Calculated properties

ordinary-density a-SiO2 constructed with a bond-switching algorithm, reaction Si-O + HCl → Si-Cl + H-O of one molecule with one Si-O bond, at a representative 1.61 Å Si–O bond, attacked Si coordinated by 4 O, leaving O by 2 Si, Si–O–Si angle 146°, before adsorption of the molecule by r2SCAN+rVV10 (remark: the glass is a bond-switching model) => atoms-in-molecules (AIM) charge on the Si undergoing attack 3.27 e, leaving O Bader charge -1.63 e